* Co₂Ti₃WP₆O₂₄ (No. 146): HSE06 calculated bandgap energy 1.19 eV
* DyPoBr (Pmmn): r2SCAN+rVV10 (remark: 4f levels left out) calculated bandgap energy 1.09 eV
* Zn₄Sr₂Ge₃Si (No. 115): r²SCAN calculated bandgap energy 0.00 eV
* Ru₄BaP₁₂ (No. 204): HSE06 calculated bandgap energy 0.00 eV